* α-Al2O3 (R-3c, No. 167), pair made of Ca at the Al position and Si at the Al position (Ca_Al–Si_Al), charge +2, spin 1, about C1 symmetry, nucleus: Al with 6 O at 1.80 to 2.15 Å, 5.86 Å from the atom with the most spin: DD-PBE0 on HSE06 geometries ²⁷Al quadrupolar coupling constant -7.06 MHz, local spin population from Voronoi analysis -0.008 electrons
* wurtzite AlN, Hf at the Al position (Hf_Al), charge 0, spin 1/2, about Cs symmetry, nucleus: Al with 4 N at 1.87 to 1.89 Å, 3.26 Å from the atom with the most spin: r2SCAN on HSE06 geometries ²⁷Al quadrupolar coupling constant 1.38 MHz, local spin population from Voronoi analysis 0.010 electrons